Q: What does rev-vdW-DF2 give for Cu(111) with adsorbed cyclo-C(CF₃)CHC(CF₃)OSiO?
A: The smallest bond length between Si of the adsorbate and Cu of the surface is 2.24 Å, the max. F-C bond length (adsorbate) is 1.36 Å, the longest carbon-carbon bond length in the adsorbate is 1.51 Å, the max. C-O bond length (adsorbate) is 1.34 Å and the max. O-Si bond length (adsorbate) is 1.74 Å.